r2SCAN run on Ru₂VGa in #123 finished: average Ru Bader charge = -0.83 e, average V Bader charge = 1.21 e, average Ga Bader charge = 0.45 e
r²SCAN+rVV10 run on NaMg₂AlTe₄ in #31 finished: nearest-neighbour bond length d(Al–Te) = 2.61 Å, nearest-neighbour bond length d(Mg–Te) = 2.79 Å, nearest-neighbour bond length d(Na–Te) = 3.02 Å
r²SCAN+rVV10 run on C₁₂H₁₂Cl₄N₂O₄ in #15 finished: average C Bader charge = 0.61 e, average H Bader charge = 0.07 e, average O Bader charge = -1.20 e, average N Bader charge = -1.27 e, average Cl Bader charge = -0.20 e
r2SCAN run on Sr₃MgPdO₆ in #167 finished: average Sr Bader charge = 1.59 e, average Mg Bader charge = 1.74 e, average Pd Bader charge = 1.35 e, average O Bader charge = -1.31 e
r2SCAN run on MnPd₁₄Te in #38 finished: Te 5p orbital occupancy per atom = 3.8, band center ε_5p − EF of occupied Te states = -5.75 eV
r²SCAN+rVV10 run on C7H5LaO7S in P-1 finished: B0 = 43 GPa
r2SCAN run on La₂RhIrAs₂O₂ in #115 finished: small-sphere absorption in water over the 400–700 nm range = 11 μm²/μm³, small-sphere absorption in water over the 700–1350 nm range = 7.7 μm²/μm³
r²SCAN+rVV10 run on KAgHgBr6 in P1 finished: shortest Br–Br bond length = 2.47 Å, nearest-neighbour bond length d(Hg–Br) = 2.48 Å, nearest-neighbour bond length d(Ag–Br) = 2.57 Å, nearest-neighbour bond length d(K–Br) = 3.24 Å
r2SCAN run on Co2CuGa3 in P4/mmm finished: EFG Vzz (Co) = -1.01 ×10²¹ V/m², EFG asymmetry parameter η at the Co site = 0.00, Co quadrupolar coupling constant CQ (absolute value) = 10.2 MHz, max. NQR freq. (Co) = 2.19 MHz, EFG Vzz (Cu) = -1.00 ×10²¹ V/m², EFG asymmetry parameter η at the Cu site = 0.00
r2SCAN run on TiNiP in #62 finished: small-sphere absorption in water over the 400–700 nm range = 13 μm²/μm³, small-sphere absorption in water over the 700–1350 nm range = 4.5 μm²/μm³
r2SCAN run on SrMgSi2O6 in C2/c finished: energy above the ground-state hull = 114 meV per atom, atomization energy per atom = 6.05 eV/atom, density ρ = 3.25 g cm⁻³
r2SCAN run on TiMnGe in #62 finished: resistivity × MFP, worst axis = 146 ×10⁻¹⁶ Ω m²
r²SCAN+U run on BiCr(PO₄)₂ in #164 finished: magnetic moment = 0.00 Bohr magnetons per atom
HSE06 run on C₁₆H₃₀NiO₆ in #2 finished: calculated direct band gap = 4.06 eV
r²SCAN+U run on Ba₃MnMo₂O₉ in #5 finished: single-crystal elastic constant C44 = 67.5 GPa, single-crystal elastic constant C55 = 63.7 GPa, single-crystal elastic constant C66 = 71.2 GPa, single-crystal elastic constant C15 = 9.1 GPa, single-crystal elastic constant C25 = -7.1 GPa, single-crystal elastic constant C35 = 3.1 GPa
r²SCAN+rVV10 run on Pb₂I₃Br in #186 finished: mean Pb Bader volume = 26.4 Å^3, mean I Bader volume = 49.2 Å^3, mean Br Bader volume = 39.9 Å^3